Ru(EtCp)2 adsorbed on amorphous HfO2 with 6.7 OH per nm² (non-dissociative adsorption, θ = 0.84 nm⁻²) was studied in HSE06-D3//r2SCAN+rVV10 (remark: not checked against measurements; one small patch, and a learned potential made the glass), where its adsorption energy (negative if bound) equals -1.64 eV.
Within rev-vdW-DF2, dissociation of adsorbed CH3CH into CH3C* and H* on Si-terminated CoSi2(111) (remark: this method missed its lab check) is found to have an activation energy from the adsorbed reactant of 1.38 eV.
The etch step (*O)2SiF2 + CHF3(g) → (*O)SiF3 + *OCHF2 (CHF3 breaking the Si-O back bond) on amorphous SiO2 slab carrying 4.1 F atoms per nm² of surface (central Si with r(Si–F) = 1.56, 1.58 Å and r(Si–O) = 1.60, 1.61 Å before reaction, scissile bond 1.61 Å, A_cell = 1.45 nm²) was studied in HSE06-D3(BJ)//r2SCAN+rVV10 with a ωB97M-V cluster correction (remark: not checked against measurements; one patch of a glass that a learned potential made; one site of one small amorphous model; the surface is metastable, as it has a lower form), where its adsorption energy of the pre-reaction complex (negative if exothermic) equals -0.28 eV and its E(product) − E(separated reactants) equals -0.11 eV.
Hf3AlN in Cmcm (r2SCAN-optimized geometry with lattice parameters a < c < b) was studied in LAK, where its ballistic conductance per unit area across the (001) plane equals 0.411 ×10¹⁵ S/m², its ballistic conductance per unit area across the (100) plane equals 0.734 ×10¹⁵ S/m², its ballistic conductance per unit area across the (010) plane equals 0.220 ×10¹⁵ S/m², its ballistic conductance per unit area across the (110) plane equals 0.707 ×10¹⁵ S/m², its ballistic conductance per unit area across the (101) plane equals 0.700 ×10¹⁵ S/m² and its ballistic conductance per unit area across the (011) plane equals 0.357 ×10¹⁵ S/m².
The reaction O-[C4H12NSi]* + MoO2Cl2 → O-MoOCl2(O[C4H12NSi])* at a full inhibitor layer of bis(dimethylamino)dimethylsilane (bound by SiMe2(NMe2)2 + H* → SiC4H12N* + C2H7N; 1.8 per nm²) on amorphous Al2O3 with 7.2 OH per 100 Å² of surface (1.11 nm² surface unit cell, gas-phase pressure of 10 Pa) was studied in transition-state theory on r2SCAN+rVV10 (remark: not checked against measurements; one patch of a glass that a learned potential made; the slab has a lower form; with estimated vibrations), where its lg(A/s⁻¹) for the forward reaction of the adsorbed reactant, T = 400 °C equals 13.2 and its log10 k_fwd (k_fwd in s⁻¹, adsorbed reactant) at 400 °C equals -2.9.
Within PBEsol, phosphorus at the Σ3 (110) twist boundary in body-centered cubic molybdenum (A = 0.84 nm² per solute) (remark: the same calculation in r2SCAN missed its lab check) is found to have a lowest segregation energy, referenced to a substitutional site in bulk Mo (negative values favour segregation) of -0.38 eV.
A Ga atom (bonded to 4 O; to 6 O without the defect; 2.07 Å from the defect) at an O vacancy (charge 0; the missing O was bonded to 2 In and 2 Ga; nearest metals In at 2.0 Å, In at 2.0 Å, Ga at 2.1 Å, Ga at 2.5 Å and Ga at 3.1 Å) in amorphous In-Ga oxide (In:Ga = 1:5) was studied in LAK on r2SCAN geometries (remark: such values missed their lab check; a learned potential made the glass), where its ⁷¹Ga quadrupolar coupling constant C_Q equals 29.2 MHz.
An interstitial Si atom in C-type Sc2O3 (Δμi = 0 for all elements, relative to the elemental phases) was studied in rev-vdW-DF2 with HSE06 band edges (remark: a lower state may be missing; an unsure finite-size correction; not checked against measurements), where its formation energy for EF in the middle of the band gap equals 1.74 eV and its favored charge state for the Fermi level at the gap center equals 4 e.
The etch step (*N)2(*NH)Si(OH) + HF(g) → (*N)(*NH)SiF(OH) + *NH (HF breaking the Si-N back bond (to *N)) on β-Si3N4(0001) (OH: 6.0 nm⁻², NH: 6.0 nm⁻²) (simulation cell of 1.50 nm²) was studied in r2SCAN+rVV10 (remark: the surface is metastable, as it has a lower form; charges from the smooth valence density), where its total Bader charge of the gas-derived atoms in the adsorbed product state equals -0.40 e.
LiNbO3 in R3c (LiNbO3 structure, under uniaxial compressive stress along [2-1-10]) was studied in r2SCAN, where its length of the most stretched Nb–O bond at 10% compressive strain equals 2.332 Å, its length of the most stretched Nb–O bond at 12% compressive strain equals 2.386 Å, its length of the most stretched Nb–O bond at 14% compressive strain equals 2.467 Å and its length of the most stretched Nb–O bond at 16% compressive strain equals 2.575 Å.
Within HSE06 on r2SCAN geometries, a Zn atom (neighbours O at 1.88, 1.90, 2.03 and 2.07 Å; nearest metal Zn at 2.86 Å; 2.54 Å from the defect) at an O vacancy (charge +1; the missing O was bonded to 2 Ga and 2 Zn; nearest metals Ga at 1.8 Å, Zn at 2.1 Å, Ga at 2.4 Å, Zn at 2.5 Å and Ga at 3.4 Å) in amorphous Ga-Zn oxide (Ga:Zn = 2:1) (remark: not checked against measurements; a learned potential made the glass; the isotropic part lacks core polarization; this form is never the stable one in HSE06) is found to have a Fermi contact term a_iso for ⁶⁷Zn of -7.1 MHz, a ⁶⁷Zn hyperfine coupling Axx (smallest-magnitude principal value) of -6.3 MHz, an intermediate-magnitude ⁶⁷Zn A-tensor principal component of -6.9 MHz and a ⁶⁷Zn hyperfine principal value (largest in magnitude) of -8.2 MHz.
CaF2 in Fm-3m (fluorite structure, uniaxial tension along [110], all other stress components relaxed) was studied in r2SCAN, where its σ_true (tension, ε = 1%) equals 1.00 GPa, its σ_true (tension, ε = 2.5%) equals 2.47 GPa, its σ_true (tension, ε = 5%) equals 4.75 GPa, its σ_true (tension, ε = 7.5%) equals 6.73 GPa and its σ_true (tension, ε = 10%) equals 8.42 GPa.
Within rev-vdW-DF2, the N_Te + V_Te pair on opposite faces of a free-standing 2H-MoTe2 monolayer (remark: such values missed their lab check) is found to have a trap level Et − Ev (1+/0) of 0.36 eV, a trap depth Ec − Et (1+/0) of 0.75 eV, an absolute (+1/0) transition level (vacuum level = 0) of -4.72 eV, a trap level Et − Ev (0/1−) of 1.04 eV, a trap depth Ec − Et (0/1−) of 0.07 eV and an absolute (0/-1) transition level (vacuum level = 0) of -4.04 eV.
Within r2SCAN+rVV10, the band of the Si-Ge stretch of GeH3 bonded to Si (mixed with the motion of the slab's own bonds; one mode per cell) at the reacting site after the step GeH4(g) → GeH3* + H* (at two neighbouring top atoms (bare Si and bare Si)) on H-terminated Si(111) (apart from the reaction site) (in-plane cell area of 1.2 nm²) (remark: the product may have lower forms; less sure, as it couples to atoms that were held) is found to have a harmonic normal-mode frequency of 405 cm-1 and an ω_harm (D in place of H) of 405 cm-1.
A Zn atom (neighbours O at 1.94, 2.04 and 2.10 Å; H at 1.66 Å; nearest metal Ga at 3.00 Å; 1.59 Å from the defect) at an O vacancy holding one H (charge -1; as H on metal; the missing O was bonded to 2 In and 2 Zn; nearest metals Zn at 1.6 Å, Zn at 2.2 Å, In at 2.3 Å, In at 2.6 Å and Zn at 3.1 Å) in a-InGaZnO4 was studied in r2SCAN (remark: not checked against measurements; a learned potential made the glass; it may ionize in a larger cell; metals trap two of the electrons, and in HSE06 such forms are almost never as stable as charge +1; includes a lasting rearrangement of the glass; without the cell's charged background, about 0.2 eV higher per unit of positive charge; with the core hole its sign may differ), where its initial-state ΔBE(Zn 1s) vs. the Zn mean in the defect-free film equals 0.86 eV and its change in the atom's initial-state Zn 1s binding energy on introducing the defect equals 0.30 eV.
Within HSE06 (relaxed in HSE06), H at an interstitial site in amorphous In-Ga-Zn oxide (In:Ga:Zn = 2:2:1 at. ratio) (168-atom cell, configuration 6) (remark: a learned potential made the glass; the activation energy is too high, to judge by measurements; corrected for the glass's own relaxation) is found to have a migration energy for long-range transport measured from the global-minimum site, charge state +1 of 1.25 eV.